## monoclinic HfS2SeTl2 (P2_1/m, #11), neutral Se-site vacancy, Se-rich conditions
r²SCAN+rVV10 results
formation energy: 2.69 eV

## monoclinic CuNdS2 (P2_1/c, #14), neutral Cu-site vacancy, Cu-rich conditions
DFT-r2SCAN results
formation energy: 0.49 eV

## monoclinic Ge3PbS4 (Pm, #6), neutral S-site vacancy, S-rich conditions
DFT-r2SCAN results
formation energy: 2.06 eV

## GeSiO4 (P3121), neutral O vacancy, O-rich
DFT-r2SCAN results
formation energy: 4.33 eV

## monoclinic CdO3Zn2 (Cc, #9), neutral O-site vacancy, O-rich conditions
DFT-r2SCAN results
formation energy: 3.10 eV

## rhombohedral GeSSc2 (R-3m, #166), neutral S-site vacancy, S-rich conditions
r²SCAN+rVV10 results
formation energy: 5.11 eV

## rhombohedral Al8C3N4 (R-3m, #166), neutral N-site vacancy, N-rich conditions
DFT-r2SCAN results
formation energy: 4.40 eV

## monoclinic Fe2LiN3Sr2 (C2/c, #15), neutral N-site vacancy, N-rich conditions
DFT-r2SCAN results
formation energy: 2.87 eV

## orthorhombic InPtSr (Pnma, #62), neutral Sr-site vacancy, Sr-rich conditions
DFT-r2SCAN results
formation energy: 2.75 eV

## monoclinic Cd2HgTe3 (Cc, #9), neutral Te-site vacancy, Te-rich conditions
r²SCAN+rVV10 results
formation energy: 1.90 eV

## Pd6Ag2S (Fm-3m), neutral S vacancy, S-rich
DFT-r2SCAN results
formation energy: 2.09 eV

## orthorhombic Cu3GeSe4 (Pmn2_1, #31), neutral Cu-site vacancy, Cu-rich conditions
DFT-r2SCAN results
formation energy: 0.92 eV

## orthorhombic CoNi2 (Immm, #71), neutral Ni-site vacancy, Ni-rich conditions
DFT-r2SCAN results
formation energy: 1.67 eV

## tetragonal CoPt2V (P4/mmm, #123), neutral Co-site vacancy, Co-rich conditions
DFT-r2SCAN results
formation energy: 1.26 eV

## orthorhombic CrInMgSe4 (Imma, #74), neutral In-site vacancy, In-rich conditions
DFT-r2SCAN results
formation energy: 4.43 eV

## trigonal InNTiZr (P-3m1, #164), neutral Zr-site vacancy, Zr-rich conditions
DFT-r2SCAN results
formation energy: 2.83 eV

## monoclinic Mg2Rb2S3 (C2/m, #12), neutral Mg-site vacancy, Mg-rich conditions
DFT-r2SCAN results
formation energy: 5.14 eV

## tetragonal Al2MgTe4 (I-4, #82), neutral Al-site vacancy, Al-rich conditions
r²SCAN+rVV10 results
formation energy: 3.06 eV

## bilayer ruthenate Ca3Ru2O7, neutral O-site vacancy, O-rich conditions
r²SCAN+U results
formation energy: 3.58 eV

## trigonal InS3Si (P-31m, #162), neutral S-site vacancy, S-rich conditions
DFT-r2SCAN results
formation energy: 2.74 eV

## wurtzite-stannite copper zinc silicon sulfide, neutral Cu-site vacancy, Cu-rich conditions
DFT-r2SCAN results
formation energy: 0.52 eV

## vanadium aluminum carbide MAX phase, neutral C-site vacancy, C-rich conditions
DFT-r2SCAN results
formation energy: 2.54 eV

## monoclinic Na6Se7Si2 (C2/c, #15), neutral Se-site vacancy, Se-rich conditions
r²SCAN+rVV10 results
formation energy: 1.95 eV

## monoclinic CuGa5Se8 (C2, #5), neutral Ga-site vacancy, Ga-rich conditions
r²SCAN+rVV10 results
formation energy: 2.19 eV